With HSE06 on r²SCAN geometries, we obtain for Mo_Zn-doped Zn<sub>2</sub>SnO<sub>4</sub> (P<sub>4122</sub>) at 12.5% site fraction, 3.1×10²¹ Mo/cm³ (neutral dopant in a periodic supercell, site coordinated by 6 O, undoped r2SCAN lattice parameters, without SOC) (remark: not checked against measurements; the valence band edge is ill-defined) a band center of the minority-spin Mo d impurity band in the conduction band relative to E<sub>VBM</sub> of 6.11 eV, a bottom of the minority-spin Mo d level in the conduction band above the valence band edge of 5.41 eV, a top of the minority-spin-channel Mo d band inside the conduction band, referenced to the VBM of 6.52 eV, an occupancy of the minority-spin Mo d resonance in the conduction band of 0.0 % and an on-site Mo contribution to the minority-channel Mo d state in the conduction band of 66 %.

Calculations on Si diffusing along the Σ11 (332)[1-10] STGB of fcc Al with RPBE (remark: the same calculation in r2SCAN missed its lab check) yield a relative energy of substitutional Si, referenced to the most stable Si state there of 0.00 eV, a ΔE(Si_Al–V_Al) vs. the lowest-energy Si configuration there of 0.35 eV and a Si interstitial(cy) energy relative to the Si ground-state configuration there of 0.11 eV.

Calculations on ZrO<sub>2</sub>:Sn (Pca2₁, Sn on 6.25% of cation sites) ((111) film, 0% biaxial strain, one Zr<sub>30</sub>Sn<sub>2</sub>O<sub>64</sub> SQS) with r2SCAN (remark: not checked against measurements) yield a one third of the trace of the static dielectric tensor at fixed strain of 25.8, an ε<sub>zz</sub>^S (static, z along the film normal) of 25.2, a tr(ε<sub>∞</sub>)/3 of 5.00, an ε<sub>a</sub> at fixed strain (static, long axis) of 21.1, a clamped static relative permittivity along b of 27.5 and a polar-axis (c) static dielectric constant, strain-clamped of 28.9.

With rev-vdW-DF2, we obtain for the reaction Cu(acac)* + H* → Cu* + Hacac* on Al/Cu-terminated θ-CuAl2(101) (Hacac: acetylacetone (enol), acac: acetylacetonate) (remark: this method missed its lab check; the surface itself rearranges; a lower path, on which other bonds change too, may exist; an earlier saddle may be higher) an E<sub>act</sub> vs. separately adsorbed reactants of 1.64 eV.

With r²SCAN+rVV10, we obtain for OH on S's site in free-standing monolayer GeS (puckered) (remark: such values missed their lab check) a transition level ε(+1/0) measured from the VBM of 0.89 eV, a transition level ε(+1/0) measured down from the CBM of 1.09 eV, a vacuum-aligned ε(+1/0) of -4.44 eV, a transition level ε(0/-1) measured from the VBM of 1.36 eV, a transition level ε(0/-1) measured down from the CBM of 0.62 eV and a vacuum-aligned ε(0/-1) of -3.98 eV.

With HISS + one-dimensional multiphonon theory with HSE06 coupling, we obtain for germanium incorporated on the lanthanum sublattice (Ge<sub>La</sub>) in A-lanthanum(III) oxide (spin-polarized, total moment 0 μB at charge state +1 and 1 μB at charge state 0) (remark: one charge is never the lowest (negative U); the carrier changes its orbital on the way; from an extrapolated curve; other routes probably dominate; such values missed their lab check badly, and real capture can be far faster) a σ<sub>n</sub>(T = 300 K) for direct multiphonon capture of an electron at a defect of charge +1 of 2.7e-17 cm².

With HSE06 ΔSCF on r²SCAN geometries, we obtain for Bi on the Al site in rhombohedral AlLaO3 (charge 0, atom: Al with 6 O at 1.78 to 1.95 Å, 3.8 Å from the defect) (remark: such values missed their lab check, which had only other elements) an Al 2p core-level shift relative to the perfect crystal of -0.32 eV.

With r2SCAN, we obtain for the arsenic-selenium pair (As<sub>Ga</sub>–Se<sub>As</sub>) in ZB gallium(III) arsenide (in the q = +1 charge state) (remark: such values missed their lab check; one k-point can split like atoms by about 0.3 eV) an As 3d binding energy shift relative to defect-free bulk in the initial-state approximation (single atom 1.5 Å from the defect centre) of 1.18 eV, an As 3d ΔBE (initial state, defective minus perfect crystal, 3-atom average at 3.4 Å from the defect center) of 0.60 eV and an As 3d ΔBE (initial state, defective minus perfect crystal, 3-atom average at 4.9 Å from the defect center) of 0.16 eV.

Calculations on AlP:Te (F-43m, N_Te = 7.6×10²⁰ cm⁻³, 3.12% of P sites) (periodic neutral impurities, r2SCAN lattice of the undoped host, spin-orbit coupling neglected) with TASK on r²SCAN geometries (remark: not checked against measurements) yield a shift of the valence band maximum on doping, referenced to the host atomic cores of -0.041 eV, a band-unfolding weight of the VBM state of 100 %, a VBM weight on Te of 3.6 %, a CBM energy of the doped crystal relative to the pristine CBM, after alignment at the host cores of -0.095 eV, a Bloch spectral weight of the CB edge of 99 % and a percentage contribution of tellurium to the conduction band minimum (CBM) of 2.4 %.

Calculations on the etch step (*O)3Si(OH) + HF(g) + HF(g) → (*O)3SiF + HF(g) + H2O(g) (HF replacing OH, with a second HF as the proton's relay) on amorphous SiO2 with 2.1 OSiMe3 and 2.1 OH per nm² (at the Si that starts bonded to O at 1.60, O at 1.61, O at 1.62 and O at 1.65 Å, whose 1.62 Å bond breaks, 1.45 nm² cell) with rev-vdW-DF2//r²SCAN+rVV10 (remark: r2SCAN+rVV10 missed its lab check on barriers; one patch of a glass that a learned potential made; one site of one small amorphous model) yield an activation barrier relative to the adsorbed reactants of 0.96 eV, a transition-state energy relative to the separated reactants of -0.08 eV, a ΔE‡_rev (adsorbed products → TS) of 0.91 eV and an effective activation energy E<sub>a</sub>,eff (largest rise from any state to any subsequent state, desorption included) of 0.96 eV.

With rev-vdW-DF2, we obtain for Rh(CH<sub>2</sub>CHCH<sub>2</sub>)<sub>3</sub>* → Rh(CH<sub>2</sub>CHCH<sub>2</sub>)<sub>2</sub>(CH<sub>2</sub>CHCH)* + H* on Rh(211) precovered with 7.9 NH/nm² (supercell area of 1.78 nm²) (remark: this method missed its lab check on clean surfaces' barriers; the layer rearranges into a higher form than its reference, and a lower one may exist; the barrier may be too low, as DFT didn't follow the whole path) an energy of the activated complex relative to the reactant in the gas phase of -0.59 eV.

Calculations on beryllium incorporated on the silicon sublattice (Be<sub>Si</sub>) in tantalum disilicide [P6<sub>2</sub>22] (Δμ<sub>i</sub> ≤ 0 and vacancy E<sub>f</sub> ≥ 0 as the only bounds on the rich limits, no limits from other compounds) with r2SCAN (remark: not checked against measurements) yield a defect formation energy of dissolved Be, Ta-rich chemical potentials, bulk Be reference of -0.26 eV and a defect formation energy of dissolved Be, Si-rich chemical potentials, bulk Be reference of 0.43 eV.

With r²SCAN+rVV10, we obtain for the reaction Ga(CH3)2* → GaCH3* + CH3* (decomposition of an adsorbed fragment; the group's CH3 moves to a surface In atom that is bonded to its site, and its Ga atom bonds to a surface P atom that is two bonds from its site) at two bonded surface atoms (In-CH3 and P-Ga(CH3)2) on InP (110) surface, otherwise clean (1.47 nm² supercell) a r(C-In), bond formed, in the product geometry of 2.17 Å and a r(Ga-P), bond formed, in the product geometry of 2.39 Å.

With PBE0-D3(BJ)//ωB97X-D3(BJ), we obtain for the gas-phase dissociation In(OH)(Me-amd)2 → In(OH)(Me-amd) + Me-amd (Me-amd: N,N'-dimethylacetamidinato) (remark: not checked against measurements) a bond cleavage energy at 0 K of 3.13 eV.

Calculations on the gas-phase protolysis SiBr(OH)3 + H2O → Si(OH)4 + HBr with ωB97X-D3(BJ) yield a r(Si–O) for the bond formed in the first product of 1.64 Å, a Mayer bond order of the first product's new silicon–oxygen bond of 1.25, a Hirshfeld partial charge on the Si atom of the first product of 0.57 e, a H–Br internuclear separation for the new bond in the second-listed product of 1.42 Å and a Mayer bond order of the second product's new hydrogen–bromine bond of 0.99.

With PBEsol, we obtain for grain-boundary diffusion of Ti in the bcc Mo Σ13 (510)[001] symmetric tilt boundary (remark: the same calculation in r2SCAN missed its lab check) a total activation energy for diffusion along [001] of 2.89 eV, a total activation energy for diffusion along [1-50] of 4.52 eV, a change in diffusion activation energy from bulk to boundary (direction of lowest activation energy) of -1.49 eV and an activation energy in the easiest direction minus the bulk value, plus the segregation energy of -1.56 eV.

Calculations on the lanthanum-nitrogen pair (La<sub>Zr</sub>–N<sub>O</sub>) in hafnium zirconate [Pc] (polar orthorhombic phase, Hf and Zr in alternate (001) planes, charge 0, at a 3-fold site of O, C1 symmetry, atom: the defect's N, with 1 O, 2 Zr, 1 Hf and 1 La as neighbours) with r2SCAN yield a highest single-atom vibrational wavenumber with all other atoms frozen of 669 cm⁻¹, an Einstein-oscillator wavenumber ν̃_E for one atom vibrating along its second-stiffest axis in an otherwise rigid lattice of 621 cm⁻¹ and an Einstein wavenumber along the softest principal axis (all other atoms fixed) of 350 cm⁻¹.

Calculations on randomly placed W atoms on Ni sites in NiSi2 [Fm-3m] (5.8 per 100 lattice sites, or 17% of the Ni sites, atoms at rest, averaged over directions) with r²SCAN + Kubo-Greenwood on PBEsol geometries yield a residual electrical resistivity of 148 uOhm cm and a specific residual resistivity of the defects ρ<sub>0</sub>/c of 26 μΩ cm per % of sites.

Calculations on C on Si's site next to Cl on C's site in 4H-SiC [P63mc] (on the hexagonal site of C and the quasi-cubic site of Si, net spin 0 μB at charge +3 and 1 μB at charge +2, in a metastable form at charge +2) with DD-r²SCAN (remark: such values missed their lab check) yield an emission FWHM at 0 K for electron capture in charge state +3 of 0.41 eV and a photoluminescence linewidth at 0 K for recombination of a valence-band hole with the defect in charge state +2 of 0.45 eV.

With r2SCAN, we obtain for In<sub>i</sub> migration in tungsten mononitride [Pm-3m] a Bader charge on In at the saddle point of 0.14 e, a μ(In) at the transition state of 0 μB, a defect relaxation volume in the saddle-point configuration of 23.3 Å³, a nearest indium-tungsten distance at the transition state of 2.44 Å and a nearest indium-nitrogen distance at the transition state of 2.86 Å.

With r²SCAN+rVV10, we obtain for the reaction N-H* + Cu(hfac)2 → N-Cu(hfac)* + Hhfac (first ligand exchange) on β-Si<sub>3</sub>N<sub>4</sub>(0001) substrate with reactive-site densities of 6.0 NH<sub>2</sub>/nm² and 6.0 NH/nm² (1.50 nm² supercell) a zero-point correction to E<sub>a</sub> from the adsorbed state of -0.06 eV, a zero-point correction to E<sub>TS</sub>, with the separated reactants as the zero of energy of -0.07 eV, a ZPE contribution to the adsorption energy of the precursor state before reaction of -0.01 eV and a ZPE correction to the reaction energy, separated reactants → separated products of -0.02 eV.

Calculations on the reaction SiCl4* → SiCl3* + Cl* on Si-terminated PtSi(011) (axes b < a < c) precovered with 3.8 PF3 per nm² (supercell area of 1.58 nm²) with harmonic transition-state theory on RPBE//rev-vdW-DF2 (remark: the layer has a lower arrangement that the search missed; the barrier may be too high, as the path starts above the reactants' lowest state; the surface itself rearranges; the layer rearranges into a higher form than its reference, and a lower one may exist; may be too fast, as any rise to the separated fragments isn't counted; the reactant is unbound in this method, so this means little) yield a log10 of the forward rate constant in s⁻¹ at 200 °C of -10.3, a log10 of the forward rate constant in s⁻¹ at 300 °C of -6.4 and a log10 of the forward rate constant in s⁻¹ at 400 °C of -3.6.

Calculations on the reaction Ga(C2H5)2* → GaH(C2H5)* + C2H4(g) (β-hydride elimination; the group's β H atom goes to the Ga atom that bore the alkyl) at the two atoms of one dimer (Ge-Ga(C2H5)2 and Ge-H) on otherwise H-covered Si(001)-2×1, with its top layer of Ge (cell area 2.36 nm²) with transition-state theory on rev-vdW-DF2//r²SCAN+rVV10 (remark: not checked against measurements; the products lie above the transition state) yield a base-10 logarithm of the rate constant in s⁻¹ for crossing the activation barrier at 400 °C of 3.5, a base-10 logarithm of the rate constant in s⁻¹ for crossing the activation barrier at 600 °C of 5.5, a base-10 logarithm of the rate constant in s⁻¹ for crossing the activation barrier at 800 °C of 6.8 and a base-10 logarithm of the rate constant in s⁻¹ for crossing the activation barrier at 1000 °C of 7.7.

Calculations on a rutile cell of 24 TiO<sub>2</sub> formula units with 2 Ti replaced with In and 1 O atom removed (lowest-energy configuration found, relaxed to zero stress, space group P1, ideal rutile axes with a ≤ b, single domain at 0 K and constant strain) with LDA (remark: the same calculation in r2SCAN+rVV10 missed its lab check; the rutile cell can't hold a distortion that may lower it; the cell is polar, so this may be a frozen ferroelectric's response; undoped rutile TiO2 comes out much too soft) yield a mean static dielectric constant ε<sub>0</sub> of 194, a static dielectric constant ε<sub>0</sub> in the a direction of 165, a total (electronic + ionic) dielectric constant along b of 181 and a c-axis static κ of 235.

Calculations on the AbBcBbA BcCaCcB → AbBcBbA CaAbAaC interlayer slide in parallel bilayer MoSi<sub>2</sub>N<sub>4</sub> (biaxial strain of +2%, stacking sequence read from the bottom up, capital letters denote anions) with r²SCAN+rVV10 (remark: this method missed its lab check) yield a width of a shear domain wall in the Frenkel–Kontorova model of 6.67 nm.

With r2SCAN, we obtain for Al on Ga's site next to a vacancy of Zn in InGaZnO4 [P2/m] (with its cations ordered, net spin 1 μB at charge -1 and 0 μB at charge -2) (remark: one charge is never the lowest (negative U)) a mass-weighted structural difference ΔQ = (Σ m<sub>i</sub> ΔR_i²)^½ between charge states -1 and -2 of 1.04 amu^½ Å and a maximum atomic displacement between charge states -1 and -2 of 0.07 Å.

With DD-PBE0 on HSE06 geometries, we obtain for the manganese-scandium pair (Mn<sub>Ga</sub>–Sc<sub>Ga</sub>) in hexagonal gallium(III) nitride (charge -1, spin 5/2, about Cs symmetry, nucleus: Sc with 4 N at 2.02 to 2.07 Å, part of the defect, 3.2 Å from the atom with the most spin) (remark: transition-metal guests' couplings missed their lab check) an isotropic component of the ⁴⁵Sc hyperfine interaction of 0.21 MHz and a b(⁴⁵Sc) (where A<sub>∥</sub> = a + 2b) of 0.47 MHz.

Calculations on the recoil ejection of HfF from the surface of a-HfO<sub>2</sub> carrying 6.7 OH nm⁻², 0.8 nm⁻² of which were then replaced by F (centre-of-mass kick of 15.4 eV on HfF along the outward normal, anchored by 6 Hf-O bonds, Hf 1.67 Å under the highest atom, 1.19 nm² cell, 0 K, one trajectory, fragment defined as the kicked atoms plus attached ligands, excluding any that came off) with r²SCAN molecular dynamics (remark: may be off, as the trajectory didn't conserve energy well; a learned potential made the glass) yield a force pulling the departing fragment back at t = 137.63 fs of 1.25 eV/Å, a force pulling the departing fragment back at t = 170.62 fs of -1.94 eV/Å, a force pulling the departing fragment back at t = 200.13 fs of -0.34 eV/Å, a force pulling the departing fragment back at t = 228.26 fs of 1.44 eV/Å and a force pulling the departing fragment back at t = 258.12 fs of -0.39 eV/Å.

With r²SCAN with a full core hole, we obtain for an O atom (neighbours Zn at 1.98 Å (which has 4 O), Zn at 2.00 Å (4 O), In at 2.10 Å (4 O), In at 2.39 Å (6 O)) in amorphous In-Zn oxide (In:Zn = 1:1) (defect-free, quenched sample 6, 1 eV broadening, energy scale calibrated to ZnO's measured peak) (remark: not checked against measurements; a learned potential made the glass) a maximum cross-section σ<sub>max</sub> of the 1st of 4 O K-edge absorption peaks of 1.10 Mb, an O K-edge XAS intensity at the top of peak 2 of 4 (as a cross section) of 0.93 Mb, an oxygen K-edge X-ray absorption cross section at peak 3 of 4 of 0.56 Mb and an absolute height of the 4th of 4 oxygen K-edge XAS peaks of 0.49 Mb.

Calculations on an yttrium monovacancy (V<sub>Y</sub>) in cubic yttrium(III) oxide (Y site with O coordination number 6 and average bond distance 2.28 Å, supercell moment 0 μB for charge -1, 1 μB for charge -2, metastable atomic arrangement for charge -2) with HISS (remark: one charge is never the lowest (negative U); a lower electronic state was found; one vibration describes it poorly; from an extrapolated curve; such values missed their lab check) yield a Huang-Rhys parameter for charge state -2, from the relaxed geometry of charge state -1 of 120.

Calculations on an ordered monolayer of the phosphonic acid C7H9O3P (R-PO(OH)2 → RPO3H* + ½ H2, R = benzyl) on bare W(110) substrate (packing density 4.04 molecules/nm², 2 per supercell) with r²SCAN+rVV10 on rev-vdW-DF2 geometries (remark: this kind of calculation missed its lab check; such changes were mostly too negative) yield a work function shift ΔΦ on coating of -2.58 eV.

Calculations on the reaction Mn* + N2H4(g) → Mn(N2H4)* at a top Mn atom (originally bonded to 5 Cl) on MnCl2(10-14) (1.58 nm² cell) with r²SCAN+rVV10 (remark: not checked against measurements) yield a ligand-uptake reaction energy of -1.15 eV.